Within r2SCAN+rVV10, an α-In2Se3-type monolayer of Al2S2Se (S-Al-S-Al-Se from the bottom) (polar structure (tetrahedral metal below), homogeneous reversal with the lattice fixed, starting from tetrahedral metal below and octahedral above, s is the all-atom path length) (remark: not checked against measurements) is found to have an electrostatic potential step at s = 0.33 Å (vacuum above minus below) of -2.14 V, an electrostatic potential step at s = 0.66 Å (vacuum above minus below) of -2.00 V, an electrostatic potential step at s = 1 Å (vacuum above minus below) of -1.78 V, an electrostatic potential step at s = 1.34 Å (vacuum above minus below) of -1.48 V, an electrostatic potential step at s = 1.67 Å (vacuum above minus below) of -1.10 V and an electrostatic potential step at s = 2.02 Å (vacuum above minus below) of -0.56 V.